Simulation summary

bond-breaking step N2H4* → NH2NH* + hydrogen adatom on molybdenum (321) with a preadsorbed CH2CHCH2 density of 2.7 nm⁻², 1.11 nm² surface supercell / r²SCAN+rVV10//rev-vdW-DF2 (remark: the same calculation in rev-vdW-DF2 missed its lab check on clean surfaces' barriers; the layer rearranges into a higher form than its reference, and a lower one may exist) / activation energy (Ea) relative to the adsorbed reactant state: 0.45 eV
the reaction CCF2* → CF2* + C* on Rh(100) / RPBE//rev-vdW-DF2 / activation energy (Ea) relative to the adsorbed reactant state: 0.96 eV